Calculated properties

[r2SCAN] orthorhombic V2O5 (Pmmn), As_O defect (2-fold site), 1 of 20 replaced: mean distance from the doped site to its 2 nearest neighbours = 1.793 Å, change in volume per atom = 0.882 %
[PBEsol] Ba2RuFeO6 (barium ruthenium iron oxide) (Fm-3m), S_O defect, 1 of 24 replaced (remark: not the ground state; doubtful): mean distance from the doped site to its 2 nearest neighbours = 2.214 Å, change in volume per atom = 3.435 %
[HSE06] LiScTl2F6 (lithium scandium thallium fluoride) (Fm-3m), O_F defect, 1 of 18 replaced: mean distance from the doped site to its 2 nearest neighbours = 2.171 Å, change in volume per atom = 0.584 %
[r2SCAN] Si4C (I41/amd), As_Si defect (next to 2 C), 1 of 40 replaced (remark: doubtful: a label or description may not fit the structure that was computed): mean distance from the doped site to its 2 nearest neighbours = 2.363 Å